O2* → 2 O* on EtCp/Ru(0001) at 1.9 EtCp nm⁻², A = 1.59 nm²
functional: r2SCAN+rVV10//rev-vdW-DF2
remark: not checked against measurements; an adsorbed state may be short-lived
energy of reaction with all species adsorbed separately: -3.63 eV

the reaction Al(N(CH3)2)F* → Al(N(CH3)2)* + F* on Al-terminated Al3Ta(110)
functional: optB88-vdW//rev-vdW-DF2
remark: this method puts whole depositions too far uphill
energy of reaction with all species adsorbed separately: 0.80 eV

breakup of surface-bound CH2CCHC into an adsorbed CH2CCC fragment and one hydrogen adatom on the scandium/silicon-terminated (010) face of ScSi (c the shortest axis, b the longest)
functional: rev-vdW-DF2
remark: not checked against measurements
energy of reaction with all species adsorbed separately: 0.24 eV

splitting of chemisorbed CHNH into adsorbed HCN and a hydrogen adatom on Al-terminated θ-CuAl2(001)
functional: r2SCAN+rVV10//rev-vdW-DF2
remark: not checked against measurements; the surface itself rearranges
energy of reaction with all species adsorbed separately: 0.79 eV

amorphous Si3N4 with 4.3 NH2 and 4.3 NH per nm², reaction N-H* + HfCl4 → N-HfCl3* + HCl at a full inhibitor layer of butylamine (bound by BuNH2 → C4H11N*; 1.7 per nm²), less one molecule per cell,, 1.16 nm² cell
functional: HSE06-D3(BJ)//r2SCAN+rVV10
remark: not checked against measurements; its edge-sharing tetrahedra may be unusually reactive; one patch of a glass that a learned potential made; the slab has a lower form
E(separated products) − E(separated reactants): -1.14 eV

a-TiO2 (4.1 OH nm⁻²) with adsorbed Mo(CO)5 formed from Mo(CO)6 by release of CO, reaction Mo(CO)5* + H2 → Mo(CO)4(H2)* + CO, supercell area of 1.46 nm²
functional: HSE06-D3(BJ)//r2SCAN+rVV10
remark: not checked against measurements; one patch of a glass that a learned potential made
reaction energy with the products still adsorbed, referenced to the separated reactants: 0.63 eV
E(separated products) − E(separated reactants): 0.83 eV
byproduct desorption energy, E_des: 0.20 eV

the reaction C2H2* + O* → CHC* + OH* on Ir(211)
functional: rev-vdW-DF2
remark: not checked against measurements
energy of reaction with all species adsorbed separately: -0.07 eV

the reaction CH2CH* → C2H2* + H* on Mo(321)
functional: rev-vdW-DF2
remark: not checked against measurements
energy of reaction with all species adsorbed separately: -0.92 eV

amorphous HfO2 surface bearing 6.7 OH groups per nm², reaction Hf(NMe2)4 → HfC8H24N4(H)* (in which the surface's O-H bond parts, with what it took from the surface in brackets; Hf(NMe2)4 = tetrakis(dimethylamido)hafnium) at a full inhibitor layer of methanethiol (bound by MeSH + OH* → CH3S* + H2O; 3.3 per nm²), less one molecule per cell,, supercell area of 1.19 nm²
functional: r2SCAN+rVV10
remark: not checked against measurements; one patch of a glass that a learned potential made
reaction energy with the products still adsorbed, referenced to the separated reactants: -1.89 eV

H atom transfer from adsorbed CH3OH to the Si-terminated Mo5Si3(110) surface, leaving CH3O*
functional: r2SCAN+rVV10//rev-vdW-DF2
remark: not checked against measurements
energy of reaction with all species adsorbed separately: -1.17 eV

elementary step C2H4* + O* → CH2CH* + OH* on Rh(211)
functional: rev-vdW-DF2
remark: not checked against measurements
energy of reaction with all species adsorbed separately: -0.12 eV

dried amorphous SiO2, with strained, exposed Si and 1.4 free OH per nm², reaction B2H6 → B2H5* + H* (in which further bonds part too, opening one of the surface's Si-O bonds), 1.45 nm² cell
functional: optB88-vdW//r2SCAN+rVV10
remark: not checked against measurements; one patch of a glass that a learned potential made; other bonds change too; the slab has a lower form
reaction energy with the products still adsorbed, referenced to the separated reactants: -1.68 eV

Si0.5Ge0.5(100)-(2×1), with one F on each dimer atom, etch step (*Ge)2(*SiF)GeF + F(g) → (*Ge)(*SiF)GeF2 + *Ge• (F• breaking the Ge-Ge back bond), cell area 1.22 nm²
functional: RPBE//r2SCAN+rVV10
remark: not checked against measurements; its electronic state is in doubt; one random arrangement of the alloy
reaction energy from the separated reactants to the product: -2.88 eV

Si44N62H26 model of a-SiN:H with 20% hydrogen content, reaction Si-H + CH3OH → Si-OCH3 + H2 of one molecule with one Si-H bond, mean from a sample of 3 typical bonds
functional: r2SCAN+rVV10
remark: this method missed its lab check on reaction energies; the glass is a bond-switching model
reaction energy E_rxn (w.r.t. the isolated molecule and bare glass, by-product outgassed, negative if downhill): -0.62 eV

hydroxylated ZrO2(-111) in the monoclinic phase, with 4.5 bridging OH/nm², reaction Ru(dmbd)(CO)3 → Ru(dmbd)(CO)2* + CO (Ru(dmbd)(CO)3 = tricarbonyl(2,3-dimethylbutadiene)ruthenium), supercell area of 1.33 nm²
functional: HSE06-D3(BJ)//r2SCAN+rVV10
remark: not checked against measurements
reaction energy with the products still adsorbed, referenced to the separated reactants: 0.14 eV
E(separated products) − E(separated reactants): 0.23 eV
byproduct desorption energy, E_des: 0.09 eV

Ta(NH3)Cl3* → Ta(HCl)(NH2)Cl2* on the N-terminated ε-TaN(10-11) surface
functional: r2SCAN+rVV10//rev-vdW-DF2
remark: this method puts whole depositions too far uphill
energy of reaction with all species adsorbed separately: 1.47 eV

the reaction CHOH* → CH* + OH* on Al/Ni-terminated NiAl(110)
functional: rev-vdW-DF2
remark: not checked against measurements
energy of reaction with all species adsorbed separately: -1.21 eV

clean TiN(100) surface, reaction RuO4 → RuO3* + O* at a full inhibitor layer of benzenethiol (bound by PhSH → C6H5S* + ½ H2; 2.8 per nm²), less one molecule per cell,, supercell area of 1.78 nm²
functional: optB88-vdW//r2SCAN+rVV10
remark: not checked against measurements; other bonds change too; the inhibitors move aside, over an unknown barrier
reaction energy with the products still adsorbed, referenced to the separated reactants: -7.00 eV

reaction TaH3(Cp)* → TaH2(Cp)* + H* on Si-terminated TaSi2(10-12)
functional: RPBE//rev-vdW-DF2
remark: this method puts whole depositions too far uphill; the surface itself rearranges
energy of reaction with all species adsorbed separately: -0.65 eV

surface reaction Al(CH3)Cl2_ads → Al(CH3)Cl_ads + Cl_ads on IrAl(110), Al/Ir termination
functional: rev-vdW-DF2
remark: this method puts whole depositions too far uphill
energy of reaction with all species adsorbed separately: 0.04 eV

2×1 reconstruction of the clean Ge(001) surface, reaction Al (adatom) + Ge (top layer) → Al (top layer) + Ge (adatom) (an adatom's exchange into the top layer), surface supercell of 2.56 nm²
functional: HSE06-D3(BJ)//r2SCAN+rVV10
remark: not checked against measurements
reaction energy ΔE: 0.03 eV
reaction energy to the product, at the best site found: -0.09 eV

Mo(NH3)F6* dissociation to Mo(NH2)F6* and H* on the Mo/N termination of β-Mo2N(001)
functional: r2SCAN+rVV10//rev-vdW-DF2
remark: this method puts whole depositions too far uphill; may include the slab's own magnetism
energy of reaction with all species adsorbed separately: 0.47 eV

the reaction SiOC(CH3)(CHC(CH3)(O))* → acac* + Si* on Ru/Si-terminated CsCl-type RuSi(110), acac: acetylacetonate
functional: r2SCAN+rVV10//rev-vdW-DF2
remark: not checked against measurements
energy of reaction with all species adsorbed separately: 0.61 eV

bare Cu(111), reaction [C4H9S]* + HfCp(NMe2)3 → NMe2* + [C4H9S]Hf(C5H5)(NMe2)2* (HfCp(NMe2)3 = (cyclopentadienyl)tris(dimethylamido)hafnium) at a full inhibitor layer of diethyl sulfide (bound by Et2S → C4H9S* + ½ H2; 2.7 per nm²), less one molecule per cell,, 1.48 nm² cell
functional: optB88-vdW//r2SCAN+rVV10
remark: not checked against measurements
reaction energy with the products still adsorbed, referenced to the separated reactants: 0.28 eV

pristine W(110), reaction SiMe3(NEt2) → SiMe3* + NEt2* (SiMe3(NEt2) = (diethylamino)trimethylsilane), supercell area of 1.13 nm²
functional: r2SCAN+rVV10
remark: not checked against measurements
ΔE_rxn (separated reactants → adsorbed products, surface annealed): -2.54 eV

the reaction CHNC(CH3)NC* + O* → CNC(CH3)NC* + OH* on Co(0001)
functional: rev-vdW-DF2
remark: not checked against measurements
energy of reaction with all species adsorbed separately: -0.24 eV

Al(CH3)2* + TiF4* → Al(CH3)2F* + TiF3* on Al3Ti(110) (Al termination)
functional: r2SCAN+rVV10//rev-vdW-DF2
remark: this method puts whole depositions too far uphill; may include the slab's own magnetism
energy of reaction with all species adsorbed separately: 0.33 eV

the reaction SiH3I* → SiH2I* + H* on Co/Si-terminated CoSi(100)
functional: optB88-vdW//rev-vdW-DF2
remark: not checked against measurements
energy of reaction with all species adsorbed separately: -0.10 eV

the reaction SiH3SiH* → SiH3* + SiH* on Si-terminated CoSi2(111)
functional: r2SCAN+rVV10//rev-vdW-DF2
remark: not checked against measurements
energy of reaction with all species adsorbed separately: -0.94 eV

dissociation of adsorbed Al(N(CH3)2)Br into Al(N(CH3)2)* and Br* on Al-terminated γ-TiAl(110)
functional: optB88-vdW//rev-vdW-DF2
remark: this method puts whole depositions too far uphill
energy of reaction with all species adsorbed separately: 0.80 eV

amorphous InGaZnO4 with 6.9 OH per nm², reaction [C4H9S]* + MoO2Cl2 → Cl* + [C4H9S]MoO2Cl at a full inhibitor layer of butanethiol (bound by BuSH + OH* → C4H9S* + H2O; 5.2 per nm²), 1.16 nm² cell
functional: r2SCAN+rVV10
remark: not checked against measurements; one patch of a glass that a learned potential made; the slab has a lower form
reaction energy with the products still adsorbed, referenced to the separated reactants: -0.73 eV
E(separated products) − E(separated reactants): 0.15 eV